First-principles data

According to r2SCAN, Li₂YScS₄ (space group P2/m) has a mean atomic volume of 19.2 Å^3/atom.

According to r2SCAN, Mg₂ZnAl (space group P1) has a mean atomic volume of 18.5 Å^3/atom.

According to r2SCAN, Ti₂Ag₃ (space group I4/mmm) (under 15 GPa pressure) has a mean atomic volume of 15.5 Å^3/atom.

At the PET-OMat-S (machine-learned potential) level, HfTiAg₃ (space group P4mm) shows a mean atomic volume of 18.2 Å^3/atom.